Simulation summary

When Ta$_5$W$_2$ in C2/m, No. 12 is calculated with MACE-MPA-0 (machine-learned potential), the bulk modulus B is 252 GPa.
We ran DFT-r2SCAN on PdP$_2$ (palladium diphosphide) in Pa-3, No. 205 and found that its bulk modulus B is 153 GPa.
We ran DFT-PBEsol on CdSnTe$_2$ in P4/mmm, No. 123 (with the lattice vectors of PbSnTe$_2$) and found that its bulk modulus B is 29 GPa.
We ran MACE-MPA-0 (machine-learned potential) on TaWIr6 in P-6m2 and found that its bulk modulus B is 396 GPa.